Q: What does PET-OMat-S (machine-learned potential) give for AgInTeSe [#7]?
A: The polycrystalline transverse sound velocity is 1.537 km/s and the Debye temperature (elastic) is 162.1 K.

Task: estimate the DFT-PBEsol result for NbW3 [Immm].
Answer: polycrystalline transverse sound velocity 2.796 km/s and Debye temperature (elastic) 368.7 K

Q: What does DFT-PBEsol give for the Fe-Pd-Ni compound Fe₄Pd₄Ni₅ [#87]?
A: The polycrystalline transverse sound velocity is 2.751 km/s and the Debye temperature (elastic) is 399.8 K.

Q: What does DFT-PBEsol give for SrGeOSe₂ [#19]?
A: The polycrystalline transverse sound velocity is 1.870 km/s and the Debye temperature (elastic) is 212.9 K.

Q: What does DFT (LDA) give for Cs2PdS2 [Immm]?
A: The polycrystalline transverse sound velocity is 1.719 km/s and the Debye temperature (elastic) is 191.9 K.

Task: estimate the HSEsol result for Na₂LaSbTe₂S₂ [#10].
Answer: polycrystalline transverse sound velocity 2.171 km/s and Debye temperature (elastic) 234.9 K

Q: What does DFT-PBEsol give for Ba2Cu2Cd2S5 [C2/m]?
A: The polycrystalline transverse sound velocity is 2.110 km/s and the Debye temperature (elastic) is 249.5 K.

Task: estimate the PET-MAD-S 1.6+D3(BJ) (machine-learned potential) result for Be₂Zn₂TeSe₃ [#6].
Answer: polycrystalline transverse sound velocity 2.684 km/s and Debye temperature (elastic) 322.9 K

Task: estimate the DFT-r2SCAN result for AgCuAlGaSe₄ [#6].
Answer: polycrystalline transverse sound velocity 2.043 km/s and Debye temperature (elastic) 239.7 K

Task: estimate the MACE-MPA-0 (machine-learned potential) result for TaMo3Ir8Co4 [Cm].
Answer: polycrystalline transverse sound velocity 3.081 km/s and Debye temperature (elastic) 425.8 K

Q: What does DFT-HSE06 give for the Ti-Nb-Al-Pt compound TiNbAl₃Pt₃ [#25]?
A: The polycrystalline transverse sound velocity is 2.692 km/s and the Debye temperature (elastic) is 359.7 K.

Q: What does EAM (force field) give for the Ag-Pd-Al compound Ag₇PdAl [#44]?
A: The polycrystalline transverse sound velocity is 1.842 km/s and the Debye temperature (elastic) is 241.7 K.

Task: estimate the PET-OMat-S (machine-learned potential) result for the Nb-V-Cu compound NbV₃Cu₈ [#12].
Answer: polycrystalline transverse sound velocity 2.460 km/s and Debye temperature (elastic) 353.4 K

Q: What does MACE-MPA-0 (machine-learned potential) give for BaSrCuO₃ (barium strontium copper oxide) [#15]?
A: The polycrystalline transverse sound velocity is 2.847 km/s and the Debye temperature (elastic) is 372.5 K.

Q: What does DFT (LDA) give for Mn₄FeRu₃Ni₄Ga₄ [#215]?
A: The polycrystalline transverse sound velocity is 2.914 km/s and the Debye temperature (elastic) is 427.7 K.

Task: estimate the PET-OMat-S (machine-learned potential) result for NaLiCaBr₄ (sodium lithium calcium bromide) [#8].
Answer: polycrystalline transverse sound velocity 1.336 km/s and Debye temperature (elastic) 141.9 K

Q: What does DFT-r2SCAN give for the Co-Pt-Ni compound CoPt₄Ni [#123]?
A: The polycrystalline transverse sound velocity is 2.360 km/s and the Debye temperature (elastic) is 326.9 K.

Q: What does DFT-PBEsol give for Ni2AuZn [P4/mmm]?
A: The polycrystalline transverse sound velocity is 2.294 km/s and the Debye temperature (elastic) is 329.2 K.

Q: What does MACE-MPA-0 (machine-learned potential) give for the Sr-Ca-Mg-Zn compound SrCa₃MgZn₃ [#69]?
A: The polycrystalline transverse sound velocity is 2.303 km/s and the Debye temperature (elastic) is 250.7 K.

Task: estimate the PET-MAD-S 1.6 (machine-learned potential) result for V4AlGa5 [P1].
Answer: polycrystalline transverse sound velocity 3.166 km/s and Debye temperature (elastic) 432.5 K

Task: estimate the DFT-r2SCAN result for CuAgAl₂S₂Te₂ [#1].
Answer: polycrystalline transverse sound velocity 2.310 km/s and Debye temperature (elastic) 267.3 K

Task: estimate the PET-OMat-S (machine-learned potential) result for Sc₆Mn₃AlGa₂C₃ [#12].
Answer: polycrystalline transverse sound velocity 4.215 km/s and Debye temperature (elastic) 560.5 K

Task: estimate the PET-OMAD-S (machine-learned potential) result for La3Mo2WN6 [C2/m].
Answer: polycrystalline transverse sound velocity 2.914 km/s and Debye temperature (elastic) 397.6 K

Task: estimate the DFT-PBEsol result for Fr₃KBr₂Cl₂ [#65].
Answer: polycrystalline transverse sound velocity 1.169 km/s and Debye temperature (elastic) 111.0 K

Q: What does MACE-MPA-0 (machine-learned potential) give for HfZr7V6Fe6W4 [R3m]?
A: The polycrystalline transverse sound velocity is 2.351 km/s and the Debye temperature (elastic) is 310.0 K.

Task: estimate the SevenNet-0 (machine-learned potential) result for the Sr-Ca-Cd-Al compound Sr₄CaCdAl₁₄ [#121].
Answer: polycrystalline transverse sound velocity 2.197 km/s and Debye temperature (elastic) 255.7 K

Task: estimate the SevenNet-l3i5 (machine-learned potential) result for Sr6NiPt [P312].
Answer: polycrystalline transverse sound velocity 1.346 km/s and Debye temperature (elastic) 127.8 K

Task: estimate the SevenNet-l3i5+D3(BJ) (machine-learned potential) result for Cu₄La₃SbO₄S₂Se₂ [#107].
Answer: polycrystalline transverse sound velocity 2.389 km/s and Debye temperature (elastic) 311.5 K

Q: What does MACE-MPA-0 (machine-learned potential) give for Sr4SiGeO8 [Cmmm]?
A: The polycrystalline transverse sound velocity is 3.813 km/s and the Debye temperature (elastic) is 536.6 K.

Task: estimate the MACE-MPA-0 (machine-learned potential) result for the Ti-V-Cr-Cu compound Ti₆V₆CrCu₂ [#69].
Answer: polycrystalline transverse sound velocity 2.254 km/s and Debye temperature (elastic) 311.9 K

Task: estimate the MEAM (force field) result for the Co-Ni-Al compound Co₄Ni₂Al₉ [#146].
Answer: polycrystalline transverse sound velocity 3.688 km/s and Debye temperature (elastic) 509.6 K

Task: estimate the DFT-PBEsol result for B₄PAs₂Sb [#160].
Answer: polycrystalline transverse sound velocity 4.821 km/s and Debye temperature (elastic) 653.6 K